MgCdO2 in R-3m / DD-r2SCANH with spin-orbit coupling / excess of the least direct gap over the band gap by DD-r2SCANH: 0.49 eV
Mg4HgS5 in Cmc21 / DD-r2SCANH with spin-orbit coupling / excess of the least direct gap over the band gap by DD-r2SCANH: 0.00 eV
Sr2SiS4 in P21/m / DD-r2SCANH with spin-orbit coupling / excess of the least direct gap over the band gap by DD-r2SCANH: 0.16 eV
Ge2SeS in P21/m / DD-r2SCANH with spin-orbit coupling / excess of the least direct gap over the band gap by DD-r2SCANH: 0.14 eV
ilmenite-type magnesium metagermanate in R-3 / DD-r2SCANH with spin-orbit coupling / excess of the least direct gap over the band gap by DD-r2SCANH: 0.11 eV
wolframite-type indium tantalate / DD-r2SCANH with spin-orbit coupling / excess of the least direct gap over the band gap by DD-r2SCANH: 0.18 eV
CuHg2AlS4 in I-42m / DD-r2SCANH with spin-orbit coupling / excess of the least direct gap over the band gap by DD-r2SCANH: 0.00 eV
Cu3HgI3 in C2/m / DD-r2SCANH with spin-orbit coupling / excess of the least direct gap over the band gap by DD-r2SCANH: 0.09 eV
Tl3AsS3 in R3m / DD-r2SCANH with spin-orbit coupling / excess of the least direct gap over the band gap by DD-r2SCANH: 0.00 eV
Y4Zr3O12 in P1 / DD-r2SCANH with spin-orbit coupling / excess of the least direct gap over the band gap by DD-r2SCANH: 0.10 eV
forsterite (Mg2SiO4) in Pnma / DD-r2SCANH / excess of the least direct gap over the band gap by DD-r2SCANH: 0.00 eV
Sr2Ca2As2O in I4/mmm / DD-r2SCANH with spin-orbit coupling / excess of the least direct gap over the band gap by DD-r2SCANH: 0.01 eV